DFT results

Q: What does r2SCAN give for orthorhombic Ti3NbIn (Cmcm, orthorhombic)?
A: The N(E_F) is 0.90 per eV per atom.

Q: What does r2SCAN give for monoclinic Y8NiAg2 (C2/m, monoclinic)?
A: The N(E_F) is 0.80 per eV per atom.

Q: What does r2SCAN give for orthorhombic Nb14RuIr (Cmmm, orthorhombic)?
A: The N(E_F) is 0.84 per eV per atom.

Q: What does r2SCAN give for orthorhombic Sc3OsZn2 (Cmmm, orthorhombic)?
A: The N(E_F) is 0.40 per eV per atom.

Task: estimate the r2SCAN result for orthorhombic Ba2CaPt (Pnna, orthorhombic).
Answer: N(E_F) 0.43 per eV per atom

Task: estimate the r2SCAN result for AgZn2In2 (P4/mbm).
Answer: N(E_F) 0.30 per eV per atom

Q: What does r2SCAN give for orthorhombic PtCuAu14 (Amm2, orthorhombic)?
A: The N(E_F) is 0.36 per eV per atom.

Q: What does r2SCAN give for orthorhombic Cu5Zn3 (Cmmm, orthorhombic)?
A: The N(E_F) is 0.27 per eV per atom.